Simulation summary

C12H17NO3 (space group P-1)
functional: r2SCAN+rVV10
ΔH_f: -0.23 eV per atom

Sc8NSe3S3 (space group R-3m)
functional: r²SCAN
reflectivity at 450 nm: 27 %
reflectivity at 550 nm: 47 %
reflectivity at 633 nm: 52 %
reflectivity at 650 nm: 53 %